{"compound": "triclinic C26H29HgNO3", "space_group": "P1", "method": "r2SCAN+rVV10", "electron density-of-states effective mass [mₑ]": 2.1, "effective conduction band density of states (300 K) [cm^-3]": 7.4e+19, "energy separation between the two lowest conduction bands [eV]": 0.14, "hole mass [mₑ]": 16, "valence-band density-of-states effective mass [mₑ]": 10, "effective density of states at the valence band edge at 300 K [cm^-3]": 8e+20}
{"compound": "monoclinic AgRhTe4", "space_group": "P2/m", "method": "HSE06", "computed E_g^SOC [eV]": 0.00}